tetragonal ordered Zr0.2Ti0.8Ir (#123) by r2SCAN meta-GGA => imaginary part of the dielectric constant due to interband transitions at 3 eV 23, imaginary part of the dielectric constant due to interband transitions at 5 eV 15
tetragonal Ti2MoMn (#123) by r2SCAN meta-GGA => imaginary part of the dielectric constant due to interband transitions at 0.5 eV 80, imaginary part of the dielectric constant due to interband transitions at 0.75 eV 60, imaginary part of the dielectric constant due to interband transitions at 1 eV 45, imaginary part of the dielectric constant due to interband transitions at 1.25 eV 37, imaginary part of the dielectric constant due to interband transitions at 1.5 eV 33, imaginary part of the dielectric constant due to interband transitions at 2 eV 24
tetragonal RbAu3Tl4 (#123) by r2SCAN meta-GGA => imaginary part of the dielectric constant due to interband transitions at 0.5 eV 63, imaginary part of the dielectric constant due to interband transitions at 0.75 eV 28, imaginary part of the dielectric constant due to interband transitions at 1 eV 17, imaginary part of the dielectric constant due to interband transitions at 1.25 eV 17, imaginary part of the dielectric constant due to interband transitions at 1.5 eV 15, imaginary part of the dielectric constant due to interband transitions at 2 eV 16
hexagonal CoRh3 (#187) by r2SCAN meta-GGA => imaginary part of the dielectric constant due to interband transitions at 3 eV 17, imaginary part of the dielectric constant due to interband transitions at 5 eV 5.1
SrMgCu (Immm) by r2SCAN meta-GGA => imaginary part of the dielectric constant due to interband transitions at 3 eV 4.7, imaginary part of the dielectric constant due to interband transitions at 5 eV 2.5
orthorhombic YAgAs2 (#62) by r2SCAN meta-GGA => imaginary part of the dielectric constant due to interband transitions at 3 eV 13, imaginary part of the dielectric constant due to interband transitions at 5 eV 8.5
tetragonal NbCo2Ru (#123) by r2SCAN meta-GGA => imaginary part of the dielectric constant due to interband transitions at 0.5 eV 67, imaginary part of the dielectric constant due to interband transitions at 0.75 eV 44, imaginary part of the dielectric constant due to interband transitions at 1 eV 37, imaginary part of the dielectric constant due to interband transitions at 1.25 eV 36, imaginary part of the dielectric constant due to interband transitions at 1.5 eV 39, imaginary part of the dielectric constant due to interband transitions at 2 eV 35
monoclinic Mg3Pd2Zn4 (#12) by r2SCAN meta-GGA => imaginary part of the dielectric constant due to interband transitions at 3 eV 10, imaginary part of the dielectric constant due to interband transitions at 5 eV 3.8
monoclinic Hf2V3Si4 (#14) by r2SCAN meta-GGA => imaginary part of the dielectric constant due to interband transitions at 0.5 eV 53, imaginary part of the dielectric constant due to interband transitions at 0.75 eV 49, imaginary part of the dielectric constant due to interband transitions at 1 eV 36, imaginary part of the dielectric constant due to interband transitions at 1.25 eV 28, imaginary part of the dielectric constant due to interband transitions at 1.5 eV 25, imaginary part of the dielectric constant due to interband transitions at 2 eV 18
hexagonal LiNdSn (#186) by r2SCAN meta-GGA => imaginary part of the dielectric constant due to interband transitions at 0.5 eV 15, imaginary part of the dielectric constant due to interband transitions at 0.75 eV 19, imaginary part of the dielectric constant due to interband transitions at 1 eV 18, imaginary part of the dielectric constant due to interband transitions at 1.25 eV 18, imaginary part of the dielectric constant due to interband transitions at 1.5 eV 18, imaginary part of the dielectric constant due to interband transitions at 2 eV 18
orthorhombic La6IrAg5 (#65) by r2SCAN meta-GGA => imaginary part of the dielectric constant due to interband transitions at 3 eV 8.5, imaginary part of the dielectric constant due to interband transitions at 5 eV 6.2
rhombohedral Ca2Mg17 (#166) by r2SCAN meta-GGA => imaginary part of the dielectric constant due to interband transitions at 3 eV 3.5, imaginary part of the dielectric constant due to interband transitions at 5 eV 1.0
AgAu2 (P-3m1) by r2SCAN meta-GGA => imaginary part of the dielectric constant due to interband transitions at 3 eV 4.7, imaginary part of the dielectric constant due to interband transitions at 5 eV 4.2
tetragonal Mg2TiRh4Sn (#123) by r2SCAN meta-GGA => imaginary part of the dielectric constant due to interband transitions at 0.5 eV 24, imaginary part of the dielectric constant due to interband transitions at 0.75 eV 28, imaginary part of the dielectric constant due to interband transitions at 1 eV 26, imaginary part of the dielectric constant due to interband transitions at 1.25 eV 24, imaginary part of the dielectric constant due to interband transitions at 1.5 eV 22, imaginary part of the dielectric constant due to interband transitions at 2 eV 21
orthorhombic Y2PdSe (#63) by r2SCAN meta-GGA => imaginary part of the dielectric constant due to interband transitions at 0.5 eV 63, imaginary part of the dielectric constant due to interband transitions at 0.75 eV 33, imaginary part of the dielectric constant due to interband transitions at 1 eV 17, imaginary part of the dielectric constant due to interband transitions at 1.25 eV 12, imaginary part of the dielectric constant due to interband transitions at 1.5 eV 11, imaginary part of the dielectric constant due to interband transitions at 2 eV 9.4
orthorhombic Ba3Zn4Ga4 (#71) by r2SCAN meta-GGA => imaginary part of the dielectric constant due to interband transitions at 0.5 eV 59, imaginary part of the dielectric constant due to interband transitions at 0.75 eV 34, imaginary part of the dielectric constant due to interband transitions at 1 eV 25, imaginary part of the dielectric constant due to interband transitions at 1.25 eV 23, imaginary part of the dielectric constant due to interband transitions at 1.5 eV 22, imaginary part of the dielectric constant due to interband transitions at 2 eV 12
tetragonal SmIrSi3 (#107) by r2SCAN meta-GGA => imaginary part of the dielectric constant due to interband transitions at 0.5 eV 28, imaginary part of the dielectric constant due to interband transitions at 0.75 eV 28, imaginary part of the dielectric constant due to interband transitions at 1 eV 33, imaginary part of the dielectric constant due to interband transitions at 1.25 eV 23, imaginary part of the dielectric constant due to interband transitions at 1.5 eV 25, imaginary part of the dielectric constant due to interband transitions at 2 eV 24
monoclinic Sc4SnSbTe2 (#10) by r²SCAN+rVV10 => imaginary part of the dielectric constant due to interband transitions at 3 eV 10, imaginary part of the dielectric constant due to interband transitions at 5 eV 7.6
orthorhombic LaCu2Al5 (#71) by r2SCAN meta-GGA => imaginary part of the dielectric constant due to interband transitions at 0.5 eV 51, imaginary part of the dielectric constant due to interband transitions at 0.75 eV 43, imaginary part of the dielectric constant due to interband transitions at 1 eV 35, imaginary part of the dielectric constant due to interband transitions at 1.25 eV 35, imaginary part of the dielectric constant due to interband transitions at 1.5 eV 32, imaginary part of the dielectric constant due to interband transitions at 2 eV 34
MgIn15Bi4 (P4/mmm) by r²SCAN+rVV10 => imaginary part of the dielectric constant due to interband transitions at 0.5 eV 176, imaginary part of the dielectric constant due to interband transitions at 0.75 eV 102, imaginary part of the dielectric constant due to interband transitions at 1 eV 69, imaginary part of the dielectric constant due to interband transitions at 1.25 eV 51, imaginary part of the dielectric constant due to interband transitions at 1.5 eV 41, imaginary part of the dielectric constant due to interband transitions at 2 eV 23
tetragonal CaZnGaAl2 (#107) by r2SCAN meta-GGA => imaginary part of the dielectric constant due to interband transitions at 3 eV 24, imaginary part of the dielectric constant due to interband transitions at 5 eV 5.1
rhombohedral La6CoRh (#148) by r2SCAN meta-GGA => imaginary part of the dielectric constant due to interband transitions at 3 eV 10, imaginary part of the dielectric constant due to interband transitions at 5 eV 4.2
tetragonal Y2RhZn (#123) by r2SCAN meta-GGA => imaginary part of the dielectric constant due to interband transitions at 3 eV 8.5, imaginary part of the dielectric constant due to interband transitions at 5 eV 11
Y8P3NTe4 (R-3m) by r2SCAN meta-GGA => imaginary part of the dielectric constant due to interband transitions at 0.5 eV 8.9, imaginary part of the dielectric constant due to interband transitions at 0.75 eV 8.0, imaginary part of the dielectric constant due to interband transitions at 1 eV 7.9, imaginary part of the dielectric constant due to interband transitions at 1.25 eV 4.4, imaginary part of the dielectric constant due to interband transitions at 1.5 eV 3.9, imaginary part of the dielectric constant due to interband transitions at 2 eV 6.1
orthorhombic NbPdSi (#62) by r2SCAN meta-GGA => imaginary part of the dielectric constant due to interband transitions at 3 eV 14, imaginary part of the dielectric constant due to interband transitions at 5 eV 11
cubic ScHfRuRh (#216) by r2SCAN meta-GGA => imaginary part of the dielectric constant due to interband transitions at 3 eV 10, imaginary part of the dielectric constant due to interband transitions at 5 eV 16
NdRh3B (Pm-3m) by r2SCAN meta-GGA => imaginary part of the dielectric constant due to interband transitions at 0.5 eV 17, imaginary part of the dielectric constant due to interband transitions at 0.75 eV 15, imaginary part of the dielectric constant due to interband transitions at 1 eV 10, imaginary part of the dielectric constant due to interband transitions at 1.25 eV 15, imaginary part of the dielectric constant due to interband transitions at 1.5 eV 18, imaginary part of the dielectric constant due to interband transitions at 2 eV 27
orthorhombic Sc5TiPd6 (#71) by r2SCAN meta-GGA => imaginary part of the dielectric constant due to interband transitions at 0.5 eV 40, imaginary part of the dielectric constant due to interband transitions at 0.75 eV 19, imaginary part of the dielectric constant due to interband transitions at 1 eV 21, imaginary part of the dielectric constant due to interband transitions at 1.25 eV 16, imaginary part of the dielectric constant due to interband transitions at 1.5 eV 11, imaginary part of the dielectric constant due to interband transitions at 2 eV 5.8
orthorhombic Y3Zn9Sn2 (#71) by r2SCAN meta-GGA => imaginary part of the dielectric constant due to interband transitions at 3 eV 17, imaginary part of the dielectric constant due to interband transitions at 5 eV 7.8
tetragonal Rh2MnAl (#123) by r2SCAN meta-GGA => imaginary part of the dielectric constant due to interband transitions at 0.5 eV 39, imaginary part of the dielectric constant due to interband transitions at 0.75 eV 24, imaginary part of the dielectric constant due to interband transitions at 1 eV 22, imaginary part of the dielectric constant due to interband transitions at 1.25 eV 25, imaginary part of the dielectric constant due to interband transitions at 1.5 eV 25, imaginary part of the dielectric constant due to interband transitions at 2 eV 17
Ag5In2Ga2 (C2/m) by r2SCAN meta-GGA => imaginary part of the dielectric constant due to interband transitions at 0.5 eV 89, imaginary part of the dielectric constant due to interband transitions at 0.75 eV 67, imaginary part of the dielectric constant due to interband transitions at 1 eV 48, imaginary part of the dielectric constant due to interband transitions at 1.25 eV 34, imaginary part of the dielectric constant due to interband transitions at 1.5 eV 31, imaginary part of the dielectric constant due to interband transitions at 2 eV 22
CaAgAu2Zn2 (P-3m1) by r2SCAN meta-GGA => imaginary part of the dielectric constant due to interband transitions at 0.5 eV 79, imaginary part of the dielectric constant due to interband transitions at 0.75 eV 58, imaginary part of the dielectric constant due to interband transitions at 1 eV 34, imaginary part of the dielectric constant due to interband transitions at 1.25 eV 23, imaginary part of the dielectric constant due to interband transitions at 1.5 eV 13, imaginary part of the dielectric constant due to interband transitions at 2 eV 12